First-principles data

ordered LaAl$_{0.5}$Ga$_{0.5}$O$_{3}$ [P2$_{1}$/c] by DFT-HSE06 -> mean electron effective mass 0.58 electron masses